{"compound": "Hf₂Au", "space_group": "I4/mmm", "method": "HSEsol", "heat of formation [eV/atom]": -0.46}
{"compound": "Na2MnGe2Se6", "space_group": "I4/mcm", "method": "vdW-DF2", "remark": "in its own antiferromagnetic order", "magnetic moment per atom [μB per atom]": 0.00}